Simulation summary

Cs2PbTe4Zn2 [C2/m, monoclinic] was studied in r2SCAN (remark: without LO-TO splitting), where its highest zone-center phonon equals 193 cm-1.
Within HSE06, In2GaAsP2 [I-4m2] is found to have a lowest optical phonon at the zone centre (negative if imaginary) of 59.24 cm⁻¹.
GaNbPd [P-6m2, hexagonal] was studied in SG4, where its volume equals 15.4 Å³/atom.
Cs5CuO2Te [P4/mmm, tetragonal] was studied in GAM, where its electron effective mass equals 0.48 m_e.
Within r2SCAN, H2I4KRb [I222, orthorhombic] is found to have a formation energy of -0.98 eV/atom.
Within B3PW91, LaMnO6Sb [P312, trigonal] (-3% equibiaxial strain in (10-10)) is found to have a calculated band gap of 4.36 eV.
AlCo7 [Fm-3m, cubic] was studied in optB88-vdW, where its formation energy equals -0.08 eV/atom.
Within HSE06, Ge3Pb [I-42d, tetragonal] (in the SnGe3 lattice) is found to have a density of states within about 0.2 eV of the Fermi level of 0.012 states/eV per atom.